Relaxed structures from a DFT study of an adatom of H on free-standing monolayer TiS3

They can include metastable forms and reference structures, such as a clean host or a free molecule. Learned potentials proposed many of the starting structures, and made any amorphous part.

A slab (HS240Ti80, charge -1), relaxed in r2SCAN+rVV10:
321
Lattice="27.2093 0 0 0 25.0337 0 0 0 22" pbc="T T F"
S 0.001 1.474 7.613
S 3.409 1.472 7.625
S 6.806 1.475 7.634
S 10.204 1.476 7.636
S 13.604 1.476 7.636
S 17.002 1.475 7.635
S 20.398 1.472 7.625
S 23.806 1.474 7.613
S 0.002 3.511 7.606
S 3.409 3.51 7.62
S 6.804 3.511 7.633
S 10.204 3.511 7.635
S 13.605 3.511 7.635
S 17.004 3.511 7.633
S 20.4 3.51 7.62
S 23.807 3.51 7.606
S -0.001 6.482 7.615
S 3.4 6.479 7.625
S 6.802 6.481 7.627
S 10.204 6.482 7.629
S 13.604 6.482 7.629
S 17.006 6.482 7.627
S 20.408 6.479 7.625
S 23.809 6.482 7.615
S 0.002 8.518 7.611
S 3.404 8.516 7.62
S 6.804 8.518 7.627
S 10.204 8.518 7.629
S 13.604 8.518 7.629
S 17.004 8.518 7.627
S 20.404 8.516 7.62
S 23.807 8.518 7.611
S 0 11.49 7.623
S 3.401 11.49 7.626
S 6.802 11.491 7.627
S 10.203 11.491 7.628
S 13.605 11.491 7.628
S 17.006 11.492 7.627
S 20.407 11.49 7.626
S 23.808 11.489 7.623
S 0 13.526 7.627
S 3.401 13.526 7.627
S 6.802 13.528 7.629
S 10.203 13.527 7.628
S 13.605 13.528 7.628
S 17.006 13.528 7.629
S 20.407 13.527 7.627
S 23.808 13.526 7.626
S 0 16.499 7.629
S 3.402 16.502 7.632
S 6.8 16.502 7.634
S 10.203 16.501 7.633
S 13.606 16.501 7.633
S 17.008 16.502 7.634
S 20.406 16.502 7.633
S 23.808 16.499 7.63
S -0.002 18.535 7.638
S 3.399 18.538 7.637
S 6.8 18.538 7.636
S 10.202 18.537 7.634
S 13.606 18.537 7.633
S 17.009 18.538 7.636
S 20.409 18.539 7.637
S 23.81 18.535 7.638
S -0.002 21.507 7.636
S 3.394 21.512 7.646
S 6.795 21.508 7.642
S 10.201 21.507 7.638
S 13.607 21.507 7.638
S 17.013 21.508 7.643
S 20.414 21.512 7.646
S 23.809 21.507 7.638
S 6.792 23.544 7.641
S 10.2 23.542 7.638
S 13.608 23.543 7.638
S 17.017 23.544 7.641
S 3.386 23.549 7.652
S 20.423 23.549 7.653
S 23.816 23.543 7.657
S 27.202 23.543 7.657
Ti 1.696 2.5 9.114
Ti 5.096 2.494 9.133
Ti 8.5 2.494 9.137
Ti 11.904 2.494 9.138
Ti 15.308 2.494 9.137
Ti 18.712 2.494 9.133
Ti 22.111 2.5 9.114
Ti 25.509 2.497 9.115
Ti 1.691 7.5 9.121
Ti 5.095 7.498 9.127
Ti 8.5 7.499 9.13
Ti 11.904 7.5 9.131
Ti 15.308 7.499 9.13
Ti 18.713 7.498 9.127
Ti 22.117 7.5 9.121
Ti 25.509 7.5 9.12
Ti 1.697 12.505 9.128
Ti 5.098 12.507 9.13
Ti 8.501 12.509 9.13
Ti 11.904 12.509 9.13
Ti 15.307 12.509 9.13
Ti 18.71 12.507 9.13
Ti 22.111 12.505 9.128
Ti 25.509 12.505 9.128
Ti 1.697 17.514 9.136
Ti 5.097 17.519 9.138
Ti 8.5 17.518 9.135
Ti 11.904 17.518 9.134
Ti 15.308 17.518 9.135
Ti 18.712 17.519 9.138
Ti 22.111 17.514 9.136
Ti 25.509 17.512 9.139
Ti 5.089 22.529 9.146
Ti 8.496 22.526 9.14
Ti 11.904 22.525 9.138
Ti 15.312 22.526 9.14
Ti 18.72 22.529 9.147
Ti 1.686 22.523 9.154
Ti 22.122 22.523 9.154
Ti 25.509 22.516 9.153
S 25.509 0 10.048
S 1.694 5 10.023
S 5.104 4.999 10.023
S 8.504 4.998 10.028
S 11.904 4.998 10.029
S 15.304 4.998 10.028
S 18.704 4.999 10.023
S 22.114 5 10.023
S 25.509 4.986 10.004
S 1.7 10.003 10.018
S 5.102 10.005 10.02
S 8.503 10.006 10.022
S 11.904 10.006 10.023
S 15.305 10.006 10.023
S 18.706 10.005 10.02
S 22.108 10.003 10.018
S 25.509 10 10.012
S 1.701 15.007 10.025
S 5.101 15.012 10.026
S 8.502 15.013 10.025
S 11.904 15.013 10.025
S 15.306 15.013 10.025
S 18.707 15.012 10.026
S 22.108 15.007 10.025
S 25.509 15.008 10.024
S 1.696 20.013 10.04
S 5.098 20.021 10.036
S 8.501 20.02 10.032
S 11.904 20.02 10.03
S 15.307 20.02 10.032
S 18.71 20.021 10.036
S 22.112 20.013 10.04
S 25.509 20.015 10.035
S 5.096 25.027 10.037
S 8.501 25.025 10.034
S 11.904 25.025 10.034
S 15.307 25.025 10.035
S 18.712 25.028 10.037
S 1.672 0.006 10.06
S 22.136 0.006 10.06
S 0.013 2.515 10.869
S 3.395 2.499 10.893
S 6.8 2.495 10.901
S 10.203 2.495 10.903
S 13.605 2.495 10.903
S 17.008 2.496 10.901
S 20.413 2.5 10.893
S 23.795 2.515 10.868
S 3.397 7.502 10.89
S 6.8 7.503 10.894
S 10.203 7.503 10.897
S 13.605 7.503 10.897
S 17.008 7.503 10.894
S 20.411 7.502 10.89
S 23.811 7.501 10.881
S 27.206 7.501 10.881
S 0 12.502 10.892
S 3.399 12.506 10.896
S 6.801 12.509 10.896
S 10.203 12.509 10.896
S 13.605 12.509 10.896
S 17.007 12.509 10.896
S 20.409 12.506 10.896
S 23.808 12.502 10.892
S 0.003 17.503 10.9
S 3.399 17.513 10.905
S 6.801 17.516 10.903
S 10.203 17.516 10.901
S 13.605 17.516 10.901
S 17.007 17.516 10.903
S 20.409 17.513 10.905
S 23.805 17.503 10.9
S 0.002 22.504 10.913
S 3.392 22.527 10.915
S 6.798 22.523 10.908
S 10.202 22.522 10.904
S 13.606 22.522 10.904
S 17.01 22.523 10.908
S 20.416 22.527 10.916
S 23.807 22.504 10.913
Ti 3.37 0.005 11.799
Ti 20.438 0.005 11.799
Ti 3.378 4.998 11.784
Ti 6.791 4.999 11.791
Ti 10.2 4.999 11.794
Ti 13.608 4.999 11.794
Ti 17.017 5 11.791
Ti 20.43 4.998 11.784
Ti 23.852 4.961 11.822
Ti 27.165 4.961 11.822
Ti 3.393 9.998 11.786
Ti 6.797 10.003 11.788
Ti 10.202 10.005 11.789
Ti 13.606 10.005 11.789
Ti 17.011 10.003 11.788
Ti 20.415 9.998 11.786
Ti 23.818 9.981 11.789
Ti 27.199 9.981 11.789
Ti 3.397 15.008 11.792
Ti 6.799 15.011 11.792
Ti 10.202 15.012 11.791
Ti 13.606 15.012 11.791
Ti 17.009 15.011 11.792
Ti 20.411 15.008 11.792
Ti 23.812 15.002 11.794
Ti 27.205 15.002 11.794
Ti 3.391 20.021 11.803
Ti 6.797 20.02 11.799
Ti 10.202 20.02 11.797
Ti 13.606 20.02 11.796
Ti 17.012 20.021 11.799
Ti 20.418 20.021 11.803
Ti 23.824 20.014 11.82
Ti 27.193 20.014 11.82
Ti 6.789 25.025 11.8
Ti 10.199 25.024 11.799
Ti 13.609 25.024 11.799
Ti 17.019 25.026 11.8
Ti 23.87 0.075 11.882
Ti 27.148 0.076 11.882
S 25.509 1.387 13.137
S 25.509 23.664 13.15
S 25.509 6.062 13.205
S 25.508 18.899 13.227
S 1.736 1.05 13.324
S 5.112 1.017 13.296
S 8.506 1.011 13.297
S 11.904 1.01 13.298
S 15.302 1.011 13.297
S 18.696 1.017 13.297
S 22.073 1.05 13.323
S 25.509 3.83 13.275
S 1.705 3.98 13.308
S 5.096 3.983 13.289
S 8.499 3.982 13.295
S 11.904 3.982 13.296
S 15.309 3.983 13.295
S 18.712 3.983 13.289
S 22.103 3.98 13.308
S 1.686 6.013 13.282
S 5.091 6.018 13.288
S 8.499 6.018 13.294
S 11.904 6.018 13.295
S 15.309 6.018 13.294
S 18.717 6.018 13.289
S 22.122 6.013 13.282
S 1.704 8.976 13.291
S 5.102 8.984 13.288
S 8.502 8.987 13.29
S 11.904 8.987 13.291
S 15.306 8.987 13.29
S 18.706 8.984 13.288
S 22.104 8.976 13.291
S 25.509 8.955 13.297
S 1.692 11.012 13.284
S 5.096 11.02 13.288
S 8.5 11.022 13.29
S 11.904 11.023 13.291
S 15.308 11.023 13.29
S 18.712 11.02 13.288
S 22.116 11.013 13.284
S 25.509 11.006 13.272
S 1.7 13.99 13.299
S 5.102 13.99 13.293
S 8.503 13.993 13.293
S 11.904 13.993 13.292
S 15.305 13.993 13.293
S 18.706 13.991 13.294
S 22.108 13.99 13.299
S 25.509 13.957 13.27
S 1.699 16.026 13.289
S 5.1 16.027 13.294
S 8.502 16.029 13.294
S 11.904 16.029 13.294
S 15.306 16.029 13.294
S 18.708 16.027 13.295
S 22.109 16.027 13.289
S 25.509 15.993 13.325
S 1.697 19.008 13.321
S 5.099 19.002 13.302
S 8.502 19.001 13.299
S 11.904 19.001 13.298
S 15.306 19.001 13.299
S 18.709 19.002 13.302
S 22.111 19.008 13.321
S 1.704 21.045 13.299
S 5.104 21.038 13.303
S 8.504 21.037 13.299
S 11.904 21.037 13.298
S 15.304 21.037 13.299
S 18.705 21.038 13.303
S 22.105 21.045 13.299
S 5.071 24.016 13.305
S 8.491 24.009 13.304
S 11.904 24.008 13.302
S 15.316 24.009 13.304
S 18.736 24.017 13.305
S 1.653 24.051 13.335
S 22.155 24.051 13.335
S 25.509 20.968 13.382
H 25.51 24.177 14.394
